Simulation summary

optB86b-vdW on r2SCAN geometries predicts that dissolved Ge in ZrN in Fm-3m (rich limits set by the pure elements or spontaneous vacancies, ignoring other compounds) (remark: the same calculation in r2SCAN missed its lab check) has an equilibrium activation energy Q for diffusion via N vacancies in the Zr-rich limit, measured from its lowest-energy site of 3.27 eV and a N-rich equilibrium activation enthalpy of diffusion via V_N, with its most stable site as the zero of energy of 9.38 eV.
optB86b-vdW on r2SCAN geometries gives dissolved Au in NbN in P-6m2 (rich limits set by the pure elements or spontaneous vacancies, ignoring other compounds) (remark: the same calculation in r2SCAN missed its lab check; this route is in doubt) an equilibrium activation energy Q for diffusion via N vacancies in the Nb-rich limit, measured from its lowest-energy site of 7.17 eV and a N-rich equilibrium activation enthalpy of diffusion via V_N, with its most stable site as the zero of energy of 15.18 eV.